We ran DD-PBE0 on HSE06 geometries on the C_O–La_Hf complex in monoclinic hafnium oxide (charge 0, spin 1/2, on the O site with 4 Hf at a mean 2.20 Å, about C1 symmetry, nucleus: O with 1 C at 1.40 Å and 3 Hf at 2.21 to 2.38 Å, 1.4 Å from the atom with the most spin) and found that its ¹⁷O isotropic hyperfine coupling constant is -21.1 MHz, its axial component of the ¹⁷O hyperfine tensor, (A∥ − A_iso)/2 is -32.6 MHz, its nuclear quadrupole coupling constant of ¹⁷O is -7.13 MHz and its N↑ − N↓ in the atom's Voronoi cell is 0.183 electrons.
When the N_O–Zr_Al complex in corundum (alumina) (charge +1, spin 1/2, about C1 symmetry, nucleus: O with 4 Al at 1.87 to 2.00 Å, 2.73 Å from the atom with the most spin) is calculated with DD-PBE0 on HSE06 geometries, the ¹⁷O isotropic hyperfine coupling constant is -4.58 MHz, the axial component of the ¹⁷O hyperfine tensor, (A∥ − A_iso)/2 is -3.12 MHz, the nuclear quadrupole coupling constant of ¹⁷O is 2.32 MHz and the N↑ − N↓ in the atom's Voronoi cell is 0.016 electrons.
When the Si_Zr–Sr_Zr complex in m-zirconia (charge -1, spin 1/2, about C1 symmetry, nucleus: O with 1 Si at 1.69 Å, 1 Zr at 2.18 Å and 1 Sr at 2.56 Å, 2.11 Å from the atom with the most spin) is calculated with r²SCAN on HSE06 geometries (remark: this charge is never the stable one; in a test radical the isotropic part was over 25% off the all-electron value), the ¹⁷O isotropic hyperfine coupling constant is -95.0 MHz and the axial component of the ¹⁷O hyperfine tensor, (A∥ − A_iso)/2 is -51.1 MHz.
When the point defect Pd_Mg in magnesium oxide (Fm3̄m, No. 225) (charge +1, spin 1/2, about D4h symmetry, nucleus: O with 1 Pd at 2.05 Å and 5 Mg at 2.12 to 2.19 Å, 2.05 Å from the atom with the most spin, mean of 4 alike) is calculated with DFT-HSE06, the ¹⁷O isotropic hyperfine coupling constant is -12.6 MHz, the axial component of the ¹⁷O hyperfine tensor, (A∥ − A_iso)/2 is -3.92 MHz, the nuclear quadrupole coupling constant of ¹⁷O is -5.96 MHz, the EFG asymmetry (V_xx − V_yy)/V_zz is 0.01, the N↑ − N↓ in the atom's Voronoi cell is 0.017 electrons and the PAW-sphere s spin population of the atom is 0.002 electrons.
When the point defect Sb_Hf in HZO (Pc, No. 7) (polar orthorhombic phase, Hf and Zr in alternate (001) planes, charge 0, spin 1/2, about C1 symmetry, nucleus: O with 2 Zr at 2.16 to 2.27 Å, 1 Sb at 2.17 Å and 1 Hf at 2.25 Å, 2.17 Å from the atom with the most spin) is calculated with DFT-HSE06 (remark: this charge is never the stable one), the ¹⁷O isotropic hyperfine coupling constant is -79.5 MHz, the axial component of the ¹⁷O hyperfine tensor, (A∥ − A_iso)/2 is -18.6 MHz, the nuclear quadrupole coupling constant of ¹⁷O is -2.48 MHz, the EFG asymmetry (V_xx − V_yy)/V_zz is 0.60, the N↑ − N↓ in the atom's Voronoi cell is 0.117 electrons and the PAW-sphere s spin population of the atom is 0.009 electrons.
We ran PBEsol on HSE06 geometries on Sc on La's site in hexagonal La2O3 (P-3m1) (charge +1, spin 1/2, about Cs symmetry, nucleus: O with 4 La at 2.38 to 2.46 Å, 3.0 Å from the atom with the most spin, mean of 2 alike) and found that its ¹⁷O isotropic hyperfine coupling constant is -2.00 MHz, its axial component of the ¹⁷O hyperfine tensor, (A∥ − A_iso)/2 is -6.91 MHz, its nuclear quadrupole coupling constant of ¹⁷O is -1.04 MHz and its N↑ − N↓ in the atom's Voronoi cell is 0.044 electrons.
We ran DFT-HSE06 on the point defect Bi_Zn in wurtzite zinc oxide (P6₃mc, No. 186) (charge +2, spin 1/2, about C3v symmetry, nucleus: O with 4 Zn at 1.98 to 2.07 Å, 3.16 Å from the atom with the most spin) and found that its ¹⁷O isotropic hyperfine coupling constant is -2.95 MHz, its axial component of the ¹⁷O hyperfine tensor, (A∥ − A_iso)/2 is -2.20 MHz, its nuclear quadrupole coupling constant of ¹⁷O is 0.21 MHz, its EFG asymmetry (V_xx − V_yy)/V_zz is 0.00, its N↑ − N↓ in the atom's Voronoi cell is 0.011 electrons and its spin-up minus spin-down p occupation in the atom's PAW sphere is 0.009 electrons.
When the N_O–N_O complex in tetragonal germanium dioxide (charge +1, spin 1/2, about C1 symmetry, nucleus: O with 3 Ge at 1.87 to 1.92 Å, 2.46 Å from the atom with the most spin) is calculated with PBEsol on HSE06 geometries (remark: this charge is never the stable one), the ¹⁷O isotropic hyperfine coupling constant is 1.16 MHz, the axial component of the ¹⁷O hyperfine tensor, (A∥ − A_iso)/2 is -13.8 MHz, the nuclear quadrupole coupling constant of ¹⁷O is 6.64 MHz and the N↑ − N↓ in the atom's Voronoi cell is 0.081 electrons.